Computed values

| compound | case | theory | remark | result |
|---|---|---|---|---|
| amorphous InGaZnO_x (In/Ga/Zn molar ratio 2/1/1) | O atom (bonded to 1 In, 1 Ga and 1 Zn; to 1 In, 1 Ga and 2 Zn without the defect; 2.65 Å from the defect) at an O vacancy holding two H (charge 0; as two H on metals; the missing O was bonded to 1 In, 1 Ga and 1 Zn; nearest metals Zn at 1.5 Å, Ga at 2.0 Å, In at 2.2 Å, Ga at 2.8 Å and Zn at 3.7 Å) | r2SCAN | such values missed their lab check; a learned potential made the glass | ¹⁷O quadrupole coupling C_Q (eQV_zz/h) 4.12 MHz; electric-field-gradient (EFG) asymmetry η 0.18 |
| amorphous InGaZnO_x (In/Ga/Zn molar ratio 5/1/6) | O atom (bonded to 4 In and 1 Zn at 2.05 to 2.63 Å), pristine structure from quench run 3 | LAK on r2SCAN geometries | such values missed their lab check; a learned potential made the glass | ¹⁷O quadrupole coupling C_Q (eQV_zz/h) 1.11 MHz |
| amorphous InGaZnO4 (cooled at 270 K/ps) | O atom (bonded to 1 In, 1 Ga and 1 Zn; 2.28 Å from the defect) at an O vacancy holding two H (charge +2; as one H on metal and a hydroxyl; the missing O was bonded to 2 Ga and 1 Zn; nearest metals Ga at 1.8 Å, Zn at 1.9 Å, Ga at 2.4 Å, In at 2.8 Å and Zn at 3.6 Å) | r2SCAN | such values missed their lab check; a learned potential made the glass; includes a lasting rearrangement of the glass | ¹⁷O quadrupole coupling C_Q (eQV_zz/h) -4.64 MHz; electric-field-gradient (EFG) asymmetry η 0.86 |
| amorphous oxide of In and Zn in the atomic ratio 1:5 | O atom (bonded to 1 In and 3 Zn; 2.51 Å from the defect) at an O vacancy holding two H (charge +2; as one H on metal and a hydroxyl; the missing O was bonded to 1 In and 3 Zn; nearest metals Zn at 1.9 Å, Zn at 2.2 Å, In at 2.3 Å, Zn at 2.8 Å and Zn at 3.1 Å) | LAK on r2SCAN geometries | such values missed their lab check; a learned potential made the glass; the sign means little, as η is near 1 | ¹⁷O quadrupole coupling C_Q (eQV_zz/h) 2.48 MHz |
| amorphous InGaZnO_x (In/Ga/Zn molar ratio 1/2/1) | O atom (bonded to 1 In, 1 Ga and 2 Zn; 3.76 Å from the defect) at an O vacancy (charge +2; the missing O was bonded to 1 In and 2 Ga; nearest metals In at 1.8 Å, Ga at 2.1 Å, Ga at 2.9 Å, Zn at 3.2 Å and Ga at 3.3 Å) | r2SCAN | such values missed their lab check; a learned potential made the glass | ¹⁷O quadrupole coupling C_Q (eQV_zz/h) -3.40 MHz; electric-field-gradient (EFG) asymmetry η 0.35 |
| amorphous InGaZnO_x (In/Ga/Zn molar ratio 3/1/2) | O atom (bonded to 2 In, 1 Ga and 1 Zn; 2.88 Å from the defect) at interstitial H (charge +1; as a hydroxyl; nearest metals Ga at 2.7 Å, In at 2.8 Å, In at 2.8 Å, In at 2.8 Å and Zn at 2.9 Å) | HSE06 on r2SCAN geometries | such values missed their lab check; a learned potential made the glass; includes a lasting rearrangement of the glass; the sign means little, as η is near 1 | ¹⁷O quadrupole coupling C_Q (eQV_zz/h) -3.90 MHz |
| amorphous InGaZnO_x (In/Ga/Zn molar ratio 1/3/6) | O atom (bonded to 1 Ga and 2 Zn; 3.09 Å from the defect) at interstitial H (charge +1; as a hydroxyl; nearest metals Zn at 2.4 Å, Ga at 2.5 Å, Zn at 2.6 Å, Zn at 2.8 Å and Zn at 2.9 Å) | LAK on r2SCAN geometries | such values missed their lab check; a learned potential made the glass | ¹⁷O quadrupole coupling C_Q (eQV_zz/h) 3.61 MHz |
| amorphous oxide of In and Zn in the atomic ratio 2:1 | O atom (bonded to 2 In and 2 Zn; 2.43 Å from the defect) at interstitial H (charge +1; as a hydroxyl; nearest metals Zn at 2.4 Å, Zn at 2.5 Å, In at 2.6 Å, In at 2.7 Å and In at 2.9 Å) | LAK on r2SCAN geometries | such values missed their lab check; a learned potential made the glass | ¹⁷O quadrupole coupling C_Q (eQV_zz/h) 3.54 MHz |
| amorphous InGaZnO_x (In/Ga/Zn molar ratio 5/1/3) | O atom (neighbours Ga at 1.84 Å (which has 4 O), Zn at 1.94 Å (4 O), In at 2.08 Å (5 O); 3.46 Å from the defect) at an O vacancy (charge +2; the missing O was bonded to 3 In and 1 Zn; nearest metals Zn at 2.1 Å, In at 2.5 Å, In at 2.8 Å, In at 2.9 Å and Zn at 3.2 Å) | HSE06 on r2SCAN geometries | such values missed their lab check; a learned potential made the glass; includes a lasting rearrangement of the glass | ¹⁷O quadrupole coupling C_Q (eQV_zz/h) 3.60 MHz; electric-field-gradient (EFG) asymmetry η 0.09 |
| amorphous InGaZnO_x (In/Ga/Zn molar ratio 2/1/2) | O atom (bonded to 1 In, 1 Ga and 2 Zn; 3.66 Å from the defect) at interstitial H (charge -1; as H on metal; nearest metals Ga at 1.6 Å, Ga at 2.1 Å, Zn at 2.9 Å, Ga at 3.2 Å and Ga at 3.2 Å) | LAK on r2SCAN geometries | such values missed their lab check; a learned potential made the glass; usually not the lowest form at this charge | ¹⁷O quadrupole coupling C_Q (eQV_zz/h) 3.77 MHz |
| amorphous oxide of In and Ga in the atomic ratio 2:1 | O atom (bonded to 2 In and 2 Ga; 3.70 Å from the defect) at interstitial H (charge +1; as a hydroxyl; nearest metals Ga at 2.4 Å, In at 2.7 Å, Ga at 2.8 Å, Ga at 3.0 Å and In at 3.2 Å) | LAK on r2SCAN geometries | such values missed their lab check; a learned potential made the glass | ¹⁷O quadrupole coupling C_Q (eQV_zz/h) -1.85 MHz |
| amorphous oxide of In and Zn in the atomic ratio 1:2 | O atom (bonded to 1 In and 3 Zn; to 1 In and 2 Zn without the defect; 3.37 Å from the defect) at interstitial H (charge +1; as a hydroxyl; nearest metals Zn at 2.4 Å, Zn at 2.6 Å, Zn at 2.6 Å, In at 2.7 Å and Zn at 2.8 Å) | LAK on r2SCAN geometries | such values missed their lab check; a learned potential made the glass | ¹⁷O quadrupole coupling C_Q (eQV_zz/h) -2.24 MHz |
| amorphous InGaZnO_x (In/Ga/Zn molar ratio 2/3/1) | O atom (neighbours Ga at 1.83 Å (which has 4 O), Ga at 1.94 Å (5 O), Zn at 2.25 Å (5 O), In at 2.38 Å (6 O); 2.39 Å from the defect) at an O vacancy (charge +2; the missing O was bonded to 2 Ga and 1 Zn; nearest metals Zn at 1.6 Å, Ga at 2.4 Å, Ga at 2.7 Å, Zn at 3.5 Å and Ga at 3.5 Å) | r2SCAN | such values missed their lab check; a learned potential made the glass | ¹⁷O quadrupole coupling C_Q (eQV_zz/h) -3.12 MHz; electric-field-gradient (EFG) asymmetry η 0.83 |
| amorphous InGaZnO_x (In/Ga/Zn molar ratio 1/1/2) | O atom (bonded to 2 Ga and 1 Zn; 3.50 Å from the defect) at an O vacancy holding two H (charge +2; as one H on metal and a hydroxyl; the missing O was bonded to 1 In and 3 Zn; nearest metals Zn at 2.0 Å, Zn at 2.0 Å, In at 2.1 Å, Zn at 2.4 Å and Zn at 3.6 Å) | LAK on r2SCAN geometries | such values missed their lab check; a learned potential made the glass | ¹⁷O quadrupole coupling C_Q (eQV_zz/h) -3.64 MHz |
| amorphous oxide of Ga and Zn in the atomic ratio 1:1 | O atom (bonded to 2 Ga and 1 Zn; 3.83 Å from the defect) at interstitial H (charge +1; as a hydroxyl; nearest metals Ga at 2.3 Å, Zn at 2.3 Å, Ga at 2.4 Å, Ga at 2.6 Å and Zn at 2.8 Å) | r2SCAN | such values missed their lab check; a learned potential made the glass | ¹⁷O quadrupole coupling C_Q (eQV_zz/h) 4.48 MHz; electric-field-gradient (EFG) asymmetry η 0.58 |
| amorphous In-Ga-Zn oxide (In:Ga:Zn = 4:2:3) | O atom (bonded to 3 In and 1 Zn; 3.03 Å from the defect) at interstitial H (charge -1; as a hydroxyl; nearest metals In at 2.3 Å, Zn at 2.5 Å, In at 2.6 Å, Zn at 2.8 Å and In at 2.9 Å) | r2SCAN | such values missed their lab check; a learned potential made the glass; metals trap two of the electrons, and in HSE06 such forms are almost never as stable as charge +1; includes a lasting rearrangement of the glass | ¹⁷O quadrupole coupling C_Q (eQV_zz/h) -3.25 MHz; electric-field-gradient (EFG) asymmetry η 0.80 |